First-principles data

At the r²SCAN level, Hf2TiSb (I-42m) shows a ρ of 10.41 g cm⁻³, an energy relative to competing phases of 82 meV/atom, a cohesive energy of the solid of 5.36 eV per atom and a DOS at the Fermi level of 0.79 per eV per atom. At the r²SCAN level, Zr2VO5(PO4) (Aem2) shows an ε(0) of 13. At the r²SCAN level, Zr2S (P63/mmc) shows a ρ of 5.81 g cm⁻³, an energy relative to competing phases of 21 meV/atom, a cohesive energy of the solid of 6.01 eV per atom and a DOS at the Fermi level of 0.36 per eV per atom. According to r²SCAN, Dy2Pd3PbBi (R3m) (remark: 4f levels left out) has a computed E_g of 0.0 eV.